According to r2SCAN, Mg₂SiO₄ (P-3m1, No. 164) (-2.25% uniaxial strain along [1-100]) has an onset of strong absorption (10 per μm) of 6.928 eV, a reflectance at 589 nm of 5.976 %, a refractive index at 589 nm of 1.647, an extinction coefficient at 589 nm of 0.000, a refractive index at 193 nm of 1.886 and an extinction coefficient at 193 nm of 0.075. In the lab, unstrained Mg2SiO4 (forsterite, Pnma) shows a refractive index of 1.7.
According to MACE-MPA-0 (machine-learned potential), In₂GaPAs₂ (I-4m2, No. 119) has a lowest optical phonon at the zone centre (negative if imaginary) of 65.17 cm⁻¹.
At the HSE06+D3(BJ) level, Hf₂S₃Se (C2/m, No. 12) shows a calculated smallest direct gap of 1.511 eV.
At the PET-OMat-S (machine-learned potential) level, CuNb (Pm-3m, No. 221) shows an elastic constant C11 of 135.1 GPa, an elastic constant C12 of 171.1 GPa and an elastic constant C44 of 61.43 GPa.
According to r2SCAN+D4+SOC, C₁₂H₈AuN₅O₃ (C2, No. 5) (+0.75% biaxial strain in the (001) plane) (remark: doubtful) has a hole mass (harmonic mean over directions) of 2.076 m_e.
According to HSE06, B1 InAs (at 1 GPa) has a density of states within about 0.2 eV of the Fermi level of 0.453 states/eV per atom and a mean Fermi velocity of 9.707 10⁵ m/s.
According to PBEsol, LuZrSbO₆ (P312, No. 149) (remark: without LO-TO splitting) has a highest zone-center phonon frequency of 655 cm-1.
According to HSE06, Ba₄SiGe₃ (Cm, No. 8) (+0.8% uniaxial strain along [010]) has a density of states within about 0.2 eV of the Fermi level of 0.210 states/eV per atom, an energy relative to the unstrained cell of 0.385 meV/atom and a uniaxial stress, positive in tension of 0.473 GPa.
According to HSE06, Mg2Y3In (P-3m1) has a density of states within about 0.2 eV of the Fermi level of 0.611 states/eV per atom.
According to HSE06, VOCl₂ (C2/m, No. 12) has a calculated band gap of 1.68 eV.
At the r2SCAN+D4 level, C26H16O2 (P21/c) (at 1.5 GPa) shows a hole mass (harmonic mean over directions) of 1.545 m_e.
According to r2SCAN, Ag2ZnGa2S5 (Cm) has a mean distance from the Ga site to its 4 nearest neighbours of 2.298 Å.
At the PBEsol level, Ta₂RhAuCo₂Cd₂ (P-4m2, No. 115) (+3% biaxial strain in the (110) plane) shows a lattice constant a of 4.130 Å, a lattice constant c of 14.80 Å, a density of 13.23 g/cm³, a mean distance to the nearest neighbour of 2.718 Å, a shortest distance from Co to its first shell of neighbours of 2.638 Å and a longest distance from Co to its first shell of neighbours of 2.999 Å.
According to OFR2, C₁₄H₁₄NiO₁₆ (P-1, No. 2) has a largest spin moment on one atom of 1.634 μB.
At the r2SCAN level, PdNiCuSn (Pmmm, No. 47) (+2.4% shear strain between [001] and [010]) shows a density of states within about 0.2 eV of the Fermi level of 0.412 states/eV per atom, a mean Fermi velocity of 6.224 10⁵ m/s, an energy relative to the unstrained cell of 1.403 meV/atom and a shear stress of 1.396 GPa.
At the HSE06 level, Föppl-structure LiO (-1.5% biaxial strain in the (10-10) plane) (remark: doubtful) shows a hole mass (harmonic mean over directions) of 2.245 m_e.
According to PBEsol+DMFT, FePt₃Ni₄ (Immm, No. 71) has a largest lasting moment of a d shell in the paramagnet of 2.758 μB and a largest instantaneous moment of a d shell of 2.932 μB.
At the PET-OMat-S (machine-learned potential) level, Pt₆HfGe₄ (P-6m2, No. 187) shows a formation energy of -0.49 eV/atom.
According to r2SCAN+SOC, a sheet of MoReS₄ has a work function of 4.56 eV.
According to HSE06, WSn3Se8 (P3m1) (remark: doubtful: it includes the strain energy of another functional's geometry) has a formation energy of -0.28 eV/atom.
At the LDA level, CoNi3Se4 (P-43m) (-1.5% biaxial strain in the (110) plane, other dimensions held) shows a net magnetic moment of 0.12 μB/atom.
At the r2SCAN level, Ta₂WN₃ (P-6, No. 174) shows a volume of 11.3 Å³/atom.
According to vdW-DF3-opt1, ZrS (P4/nmm, No. 129) (-1% uniaxial strain along [100]) has a density of states within about 0.2 eV of the Fermi level of 0.679 states/eV per atom, a mean Fermi velocity of 4.819 10⁵ m/s, an energy relative to the unstrained cell of 0.488 meV/atom and a uniaxial stress, positive in tension of -0.843 GPa.
According to r2SCAN, NbVRu₄Zn₂ (P4/mmm, No. 123) (+1% uniaxial strain along [110], other dimensions held) has a mean distance to the nearest neighbour of 2.622 Å, a shortest distance from Nb to its first shell of neighbours of 2.665 Å and a longest distance from Nb to its first shell of neighbours of 2.682 Å.